Formula  Space group  Functional  Result
Tl<sub>3</sub>Cd<sub>2</sub>SnF<sub>9</sub>  P-3m1, #164  r2SCAN  hole mass (in the ab plane) 2.2 m_e; hole mass (along c) 5.9 m_e
YBiO<sub>2</sub>S  P2<sub>1</sub>/m, #11  r2SCAN  hole mass (at 18° from the normal to the ab plane) 0.32 m_e; hole mass (at 18° from a) 1.2 m_e; hole mass (along b) 2.2 m_e
K<sub>3</sub>SrMn<sub>2</sub>Cl<sub>9</sub>  P-3m1, #164  r2SCAN+U+rVV10  hole mass (in the ab plane) 5.3 m_e
Na<sub>3</sub>La<sub>2</sub>TiS<sub>6</sub>  C2/m, #12  r2SCAN  hole mass (along b) 7.0 m_e; hole mass (at 12° from [101]) 23 m_e
Mg3FeO4  P21/m  r2SCAN+U  hole mass (along b) 1.7 m_e
Li<sub>2</sub>ZnSiO<sub>4</sub> (lithium zinc silicate)  P2<sub>1</sub>/c, #14  r2SCAN  hole mass (normal to the ab plane) 4.1 m_e; hole mass (along a) 5.6 m_e; hole mass (along b) 8.4 m_e
ZrSe<sub>2</sub> (zirconium diselenide)  P6<sub>3</sub>/mmc, #194  r2SCAN+rVV10  hole mass (in the ab plane) 1.9 m_e; hole mass (along c) 0.16 m_e
In<sub>2</sub>SnS<sub>4</sub>  Pnma, #62  r2SCAN  hole mass (along b) 0.66 m_e; hole mass (along a) 1.1 m_e; hole mass (along c) 1.8 m_e